* NbB2 [No. 164], point defect Si(Nb), 1 out of 18: r²SCAN+D3(BJ) substitution energy E_sub 5.23 eV
* Ge2As2Te5 [No. 164], vanadium-for-Ge substitution, 1 out of 8: DFT (LDA) (remark: doubtful: it includes the strain energy of another functional's geometry) substitution energy E_sub 0.62 eV